First-principles data

reaction Ru(Me-amd)2(CO)2* → Ru(Me-amd)2(CO)* + CO* on Ru(10-15) precovered with 5.9 O per nm², 1.69 nm² cell, Me-amd: N,N'-dimethylacetamidinate / harmonic transition-state theory on RPBE//rev-vdW-DF2 (remark: the layer rearranges into a higher form than its reference, and a lower one may exist; the search may have missed a lower arrangement of the layer; only an estimate, as no saddle converged; may be too fast, as any rise to the separated fragments isn't counted) / log10 γ (reaction probability per gas-phase collision with the surface, no blocking by the layer, 300 °C): -19.2
the reaction Rh(C2H4)2(acac)* → Rh(CH3C(O)CHC(CH2)O)(C2H4)2* + H* on Rh(111) precovered with 7.6 CO per nm², 1.57 nm² cell, acac: acetylacetonate / harmonic transition-state theory on optB88-vdW//rev-vdW-DF2 (remark: the same calculation in rev-vdW-DF2 missed its lab check on clean surfaces' barriers; any barrier to entering the layer is left out; may be too fast, as any rise to the separated fragments isn't counted) / log10 γ (reaction probability per gas-phase collision with the surface, no blocking by the layer, 300 °C): 0.0
CH3OH* → CH3O* + H* step on Mo(110) with a PhCH3 precoverage of 1.1 nm⁻², in-plane cell area 1.75 nm² / harmonic transition-state theory on r²SCAN+rVV10//rev-vdW-DF2 (remark: the same calculation in rev-vdW-DF2 missed its lab check on clean surfaces' barriers; any barrier to entering the layer is left out) / log10 γ (reaction probability per gas-phase collision with the surface, no blocking by the layer, 300 °C): 0.0
the reaction Ir(EtCp)(chd)* → Ir(cyclo[CH2CHCHCHCHCH])(EtCp)* + H* on Ir(111) precovered with 5.6 CO per nm², 1.61 nm² cell, chd: 1,3-cyclohexadiene / harmonic transition-state theory on RPBE//rev-vdW-DF2 (remark: any barrier to entering the layer is left out; may be too fast, as any rise to the separated fragments isn't counted) / log10 γ (reaction probability per gas-phase collision with the surface, no blocking by the layer, 300 °C): -18.6